First-principles data

Compound & Case & Method & Remark & ⟨d⟩ of the stretching bonds [Å] & Longitudinal interatomic force constant (Cartesian IFC) of the bond [eV/Å²] \\
\hline
amorphous SiO2 with 4.1 OH/nm² & band of the O-C stretch of CH3 bonded to O (the 2nd highest in wavenumber of 3 such; one mode per cell) at the reacting site before the step O-H* + O-Hf(OMe)3* → (O)2Hf(OMe)2* + MeOH (earlier: Hf(OMe)4 monomer binds at O-H and loses OMe as MeOH), slab model with a cell area of 1.5 nm² & r2SCAN+rVV10 & one small patch, and a learned potential made the glass & 1.404 & 22.5 \\